First-principles data

Compound & Symmetry & System & Theory & Remark & Result \\
\hline
YPdAs & P63mc & - & DFT (PBEsol) & without LO-TO splitting & maximum zone-center phonon frequency (no LO-TO splitting) 220 cm^-1 \\
Sc₇CBr₁₂ & R3 & Bi_Sc (6-fold site), 14.3% Bi-doped & DFT (r2SCAN) & - & cell parameter a 13.95 angstrom; unit-cell parameter c 9.961 angstrom; ⟨d⟩ from the doped site to its 6 NNs 3.112 angstrom; relative change in volume per atom 9.364 % \\
Cs₂AgCuBrCl₅ & Fmm2 & - & DFT (r2SCAN) & - & computed band gap 0.00 eV \\
3R-AgInO₂ & - & - & SevenNet-l3i5 (machine-learned potential) & - & C44 11.31 GPa; Poisson's ratio (Hill) 0.382 \\
TaNb₆ & I4/mmm & - & r2SCAN+SOC & - & DOS within ~0.4 eV of E_F 1.371 states/eV per atom \\
Zr2VN2 & C2/m & - & DFT (PBEsol) & - & lowest optical phonon frequency at Γ (imaginary shown as negative) 165.0 cm^-1 \\
TiNi₆Ge & P4/mmm & neutral Ge_Ti, simulation box of 32 atoms & DFT (PBEsol) & - & DOS within ~0.4 eV of E_F 0.654 states/eV per atom \\
Ba₄Cu₂Au & C2/m & - & PET-OMat-S (machine-learned potential) & - & K_0 17 GPa \\